Calculated properties

Si(110) covered with hydrogen except at the reacting site, band of the antisymmetric deformation of SiH3 bonded to Si (2 modes per cell) at the reacting site before the step SiH3* → SiH* + H2(g) (at two bonded surface atoms (Si-SiH3 and Si-H)), 1.3 nm² cell by r2SCAN+rVV10 (remark: not checked against measurements; this method's intensities are noisy on Si and Ge, and weak ones by twofold or more) → infrared intensity (per cell, field normal to the surface) 2.7 km/mol